DFT results

Task: estimate the r2SCAN+rVV10 result for C14H13N5O2S in P-1.
Answer: average Bader volume of C 9.4 Å^3, average Bader volume of H 6.4 Å^3, average Bader volume of O 16.8 Å^3, average Bader volume of N 12.3 Å^3 and average Bader volume of S 26.4 Å^3

Q: What does DFT (r2SCAN) give for K2TeF7 in C2/c?
A: The shortest Te–F distance is 1.99 angstrom and the shortest K–F distance is 2.63 angstrom.

Task: estimate the r2SCAN+U result for Mn5CrO8 (manganese chromium oxide) in C2/m.
Answer: separation of the two highest valence bands in the VBM spin channel 0.01 eV

Q: What does DFT (r2SCAN) give for Pd3Au2In2 in C2/m?
A: The interband part of Im ε(ω) at a photon energy of 3 eV is 9.8 and the interband part of Im ε(ω) at a photon energy of 5 eV is 6.1.

Q: What does DFT (r2SCAN) give for CuHgF4 (copper mercury fluoride) in I4/mcm?
A: The mean atomic volume is 12.9 Å³/atom.

Task: estimate the r2SCAN+rVV10 result for ordered NiSeBr0.5Cl0.5 in Pmm2.
Answer: magnitude of the Cl quadrupole coupling constant 28.3 MHz and highest pure quadrupole resonance frequency of chlorine 14.1 MHz

Task: estimate the r2SCAN+rVV10 result for C26H40P2 in P-1.
Answer: electric field gradient Vzz at P -12.4 ×10²¹ V/m² and η of the EFG at P 0.14

Q: What does DFT (r2SCAN) give for La5Pt2Sb (lanthanum platinum antimonide) in I4/mcm?
A: The Sb 5s electron count per atom (filled states) is 1.5, the occupied Sb 5s band centre relative to EF is -9.46 eV, the Sb 5p electron count per atom (filled states) is 3.7 and the occupied Sb 5p band centre relative to EF is -2.70 eV.

Q: What does r2SCAN+U give for Mg14ZnNiO16 (magnesium zinc nickel oxide) in P4/mmm?
A: The net magnetic moment μ is 0.00 Bohr magnetons per atom.

Q: What does r2SCAN+rVV10 shifted to the HSE06 gap give for Bi2N2Se3 in P-1?
A: The index of refraction at 589 nm almost perpendicular to the ab-plane is 2.81, the refractive index n for 589 nm light polarised nearly perpendicular to (010) is 5.42 and the principal refractive index at 589 nm (4° from a) is 6.18.

Task: estimate the DFT (r2SCAN) result for Sr2Cu3Si (strontium copper silicide) in Pmm2.
Answer: interband part of Im ε(ω) at a photon energy of 3 eV 6.0 and interband part of Im ε(ω) at a photon energy of 5 eV 4.3

Task: estimate the DFT (r2SCAN) result for intermetallic La3Ni4Ga4 in I-43m (remark: metallic, and in good metals electrons carry most of the heat).
Answer: Pugh ratio (K/G) 2.44, longitudinal sound velocity 4.47 km s⁻¹, shear sound velocity 2.30 km s⁻¹, mean sound speed 2.58 km s⁻¹, ΘD 288 K and minimum lattice thermal conductivity κ_min 0.71 W/m·K

Q: What does hybrid DFT (HSE06) give for KYI4 (potassium yttrium iodide) in C2/m?
A: The calculated electronic band gap is 3.13 eV.

Task: estimate the DFT (r2SCAN) result for TiCrB3 (titanium chromium boride) in Cmcm.
Answer: density of electronic states at εF 0.46 per eV per atom

Task: estimate the DFT (r2SCAN) result for Sr2RhIr3As4 (strontium rhodium iridium arsenide) in P-4m2.
Answer: avg. Bader charge (Sr) 1.40 e, avg. Bader charge (Rh) -0.27 e, avg. Bader charge (Ir) -0.72 e and avg. Bader charge (As) -0.10 e

Q: What does DFT (r2SCAN) give for intermetallic SrPtZnAl in R3m (remark: metallic, and in good metals electrons carry most of the heat)?
A: The Pugh ratio (K/G) is 2.19, the longitudinal sound velocity is 3.99 km s⁻¹, the shear sound velocity is 2.12 km s⁻¹, the mean sound speed is 2.37 km s⁻¹, the ΘD is 249 K and the minimum lattice thermal conductivity κ_min is 0.57 W/m·K.

Task: estimate the DFT (r2SCAN) result for Fe5Pt in Cmmm.
Answer: Fe-projected spin moment magnitude from a calculation with spin-orbit coupling 2.95 μ_B, Pt-projected spin moment magnitude from a calculation with spin-orbit coupling 0.57 μ_B and net spin moment with SOC 14.67 μB per formula unit

Q: What does DFT (r2SCAN) give for intermetallic MgHfGa in P63/mmc?
A: The calculated electronic band gap is 0.00 eV.

Q: What does DFT (r2SCAN) give for Sc3P2 (scandium phosphide) in Pnma?
A: The avg. Bader charge (Sc) is 1.40 e and the avg. Bader charge (P) is -2.10 e.

Task: estimate the DFT (r2SCAN) result for MgPt2RhO6 in Cmmm.
Answer: enthalpy of formation -1.14 eV/atom

Q: What does r2SCAN+U shifted to the HSE06 gap give for Ba3CrO5 (barium chromium oxide) in I4/mcm?
A: The energy at which direct absorption first reaches 1 per micrometre is 3.25 eV, the calculated absorption onset energy minus bandgap is 0.04 eV, the energy at which direct absorption first reaches 10 per micrometre is 4.01 eV, the α_dir(589 nm) is 0.00 per μm and the ideal solar cell efficiency for a 0.5 μm thick absorber with direct absorption only is 2.1 %.

Q: What does DFT (r2SCAN) give for Nb10Ga6N (niobium gallium nitride) in P-31m?
A: The shortest Nb–N distance is 2.22 angstrom, the closest Nb–Nb contact distance is 2.63 angstrom and the shortest Nb–Ga distance is 2.68 angstrom.

Q: What does r2SCAN+rVV10 give for HfNbTe4 (hafnium niobium telluride) in P-3m1?
A: The mean atomic volume is 28.9 Å³/atom.

Task: estimate the DFT (r2SCAN) result for Pt12In3Ge (platinum indium germanide) in P4/mmm.
Answer: ρ × λ (worst axis) 18.0 ×10⁻¹⁶ Ω m²